First-principles data

According to PET-OMAD-S (machine-learned potential), trigonal InGa5P6 (space group P3m1) has a lowest zone-center optical phonon frequency (negative if imaginary) of 39.38 cm^-1. At the optB88-vdW level, hexagonal InAuTe (space group P6_3/mmc) shows a lowest zone-center optical phonon frequency (negative if imaginary) of -44.29 cm^-1.